Within r²SCAN+rVV10, the etch step (*Ge)2GeF2 + H(g) → (*Ge)GeHF2 + *Ge• (H• breaking the Ge-Ge back bond; once the site has reacted with 1 F2) on Si0.5Ge0.5(100)-(2×1), with one F on each dimer atom (1.22 nm² cell) (remark: its electronic state is in doubt; one random arrangement of the alloy) is found to have a zero-point correction to the reaction energy (from the separated reactants to the product) of 0.20 eV.

Within HSE06 (partly with r²SCAN force constants) + T-matrix and Boltzmann transport, Ta_Zn in indium gallium zinc oxide (space group R3m) (ordered host, defect charge +3, defect density 1E20/cm³, carrier scattering of phonons omitted, direction-averaged) (remark: the same calculation in r2SCAN missed its lab check on dopants that give free carriers; the real, disordered material conducts heat much less well) is found to have a lattice thermal conductivity at 300 K (with only the defect's mass change) of 19.7 W/(m K).

Within r²SCAN+rVV10, a nonpolar o-phase (Pbcn) HfO2 (101) film with 8 layers of metal ions and vacuum on both sides (indexed with a = 4.9 Å, b = 5.7 Å, c = 5.2 Å, coverage of 3 H2O per 41 Å² on each surface) (remark: not checked against measurements) is found to have a mean bond length of OH bound to 2 cations (at the surface) of 2.13 Å, a mean Bader charge of OH bound to 2 cations (at the surface) of -0.69 e, a mean bond length of H2O bound to 1 cation (at the surface) of 2.30 Å and a mean Bader charge of H2O bound to 1 cation (at the surface) of 0.02 e.

A C atom (in C2H5Zn; bonded to 3 H and C) of reacted ZnEt2 (split into C2H5Zn (on Ir) and C2H5 (on Ir)) on Ir(111), with a quarter layer of O in fcc hollows (2×2) (coverage 0.98 per nm²) was studied in RPBE ΔSCF on r²SCAN+rVV10 geometries (remark: not checked against measurements; other products may be lower), where its core-level C 1s binding-energy shift (relative to C bonded to 3 H and C in gaseous ZnEt2, after adding the adsorbate-free surface's work function) equals -1.11 eV.

an R-stacked bilayer of trigonal prismatic WSe2 with the top-layer anions directly above the bottom-layer metal atoms (under a normal load of 8 GPa, stacking sequence read from the bottom, uppercase = anion) was studied in rev-vdW-DF2 (remark: not checked against measurements), where its valence band maximum relative to the vacuum above equals -4.859 eV and its conduction band minimum relative to the vacuum above equals -3.936 eV.

Ge on N's site in beta-Si3N4 (space group P63/m) (in its lowest form at each charge) was studied in DD-r²SCAN (remark: its two charges lie on unlike sites or axes; not checked against measurements), where its transition level above valence band (+3/+1) equals 1.01 eV, its pressure coefficient of the transition level's height above the valence band (+3/+1) equals 39 meV/GPa and its pressure coefficient of the transition level's depth below the conduction band (+3/+1) equals -25 meV/GPa.

the reaction N(CH3)2* + HI* → HN(CH3)2* + I* on Mo(110) was studied in harmonic transition-state theory on r²SCAN+rVV10//rev-vdW-DF2 (remark: the same calculation in rev-vdW-DF2 missed its lab check on barriers; probably too high; no saddle, as the path falls straight to the products), where its log10 of the forward rate constant in s⁻¹ (200 °C, per site at unit coverages) equals 7.2, its log10 of the forward rate constant in s⁻¹ (300 °C, per site at unit coverages) equals 8.3, its log10 of the forward rate constant in s⁻¹ (400 °C, per site at unit coverages) equals 9.1 and its log10 of the backward rate constant in s⁻¹ (300 °C, per site at unit coverages) equals -6.0.

the aqueous species La(H2PO4)(H2O)8²⁺ (tricapped trigonal prismatic, singlet, ligand bound by 1 phosphoryl O, protonated at phosphoryl O ×2; ligand, in any protonation state: phosphate) was studied in B3LYP-D4/C-PCM with 12 explicit outer waters, where its mean bond length from La to the ligand's phosphoryl O equals 2.541 Å, its mean bond length from La to water equals 2.681 Å, its number of hydrogen bonds donated to the outer waters equals 11 and its number of hydrogen bonds accepted from the outer waters equals 6.

Hf on Si's site paired with interstitial Si in HfSi (space group Pnma) (lowest such form found) was studied in r2SCAN meta-GGA, where its relaxation volume (96-site supercell) equals 32.1 Å³, its Bader charge of the antisite Hf atom equals 0.67 e and its Bader charge of the interstitial Si atom equals -1.21 e.

the aqueous conversion of [In(C7H5O3)(OH)(H2O)4]⁺ (octahedral, singlet, ligand bound by 1 carboxyl O, protonated at phenolic O) to [In(C7H5O3)(OH)(H2O)5]⁺ (pentagonal bipyramidal, singlet, ligand bound by 1 carboxyl O, protonated at phenolic O) (balanced by liquid water; ligand, in any protonation state: salicylate) was studied in ωB97M-V/SMD//B3LYP-D4 with 12 explicit outer waters and a learned potential's vibrations (remark: not checked against measurements; unsure by about 10 kJ/mol), where its standard Gibbs energy change at 25 °C equals 32.0 kJ/mol.

Within B2GP-PLYP-D3(BJ)//ωB97X-D3(BJ), the reaction GaH(PH3)(g) + e⁻ → GaH⁺(g) + PH3(g) + 2e⁻ (remark: not checked against measurements) is found to have a thermochemical threshold energy at 0 K of 8.61 eV.

the reaction H2O + Si(OH)3(OB(OH)2) → B(OH)3 + Si(OH)4 in aqueous solution (non-ionized species at 1 mol·L⁻¹ in pure water, solvent not modeled explicitly) was studied in ωB97M-V/SMD//B3LYP-D4 (remark: checked against only a few measurements), where its Gibbs energy of reaction at 25 °C equals -10.5 kJ/mol and its electronic energy of reaction equals 4.2 kJ/mol.

Within rev-vdW-DF2, MoNI2 adsorbed on Mo/N-terminated β-Mo2N(001) (remark: some starts fell apart, so it may be short-lived) is found to have a net Bader charge on the adsorbate of -1.22 e, a work function change on adsorption (one adsorbate per 1.08 nm²) of -0.01 eV and a highest harmonic wavenumber of the adsorbate of 729 cm-1.

The reaction MoO2Cl2 → MoO2Cl* + Cl* at a full inhibitor layer of butylphosphonic acid (bound by BuPO3H2 → PC4H10O3* + ½ H2; 5.6 per nm²), less one molecule per cell, on clean (100) surface of TiN (surface cell area 1.78 nm², p = 10 Pa) was studied in transition-state theory on rev-vdW-DF2//r²SCAN+rVV10 (remark: not checked against measurements; the adsorbed precursor is ionized, so this holds only at about one per cell; the product can fall back, so it assumes a further step that takes 1 s; with estimated vibrations), where its log10 of the net rate per site in s⁻¹, ignoring competing reactions (250 °C) equals -16.9, its log10 of the net rate per site in s⁻¹, ignoring competing reactions (400 °C) equals -16.3 and its log10 of the net rate per site in s⁻¹, ignoring competing reactions (550 °C) equals -15.9.

Within transition-state theory with Eckart tunneling on ωB97M-V//ωB97X-D3(BJ), the gas-phase reaction HfCpCl3 + Si(OH)(CH3)(OSiH3)2 → Hf(OSi(CH3)(OSiH3)2)Cl3 + CpH (second reactant: a molecular model of a silanol beside a methyl; surface modeled: a low-k organosilicate) (remark: not checked against measurements; another of the model's groups binds in the highest saddle, which may lie too low) is found to have a log10 of the rate constant in cm³ molecule⁻¹ s⁻¹ (100 °C, high-pressure limit) of -25.5, a log10 of the rate constant in cm³ molecule⁻¹ s⁻¹ (200 °C, high-pressure limit) of -24.1, a log10 of the rate constant in cm³ molecule⁻¹ s⁻¹ (300 °C, high-pressure limit) of -23.0 and a log10 of the rate constant in cm³ molecule⁻¹ s⁻¹ (400 °C, high-pressure limit) of -22.3.

Within HISS + transition-state theory with a kT/h prefactor, a Si dangling bond (backed by two O and one Si) near the interface of SiO2 on Si(110) (1.4 Å into the amorphous SiO2 from interface 1, total charge 0, reaction: Si-H + HF → Si-F + H2) (remark: one path at one site in one model; the products have a lower arrangement; not checked against measurements) is found to have a log10 of the zero-point-corrected reverse rate per second (at 125 °C) of -15.2 and a log10 of the zero-point-corrected reverse rate per second (at 400 °C) of -3.5.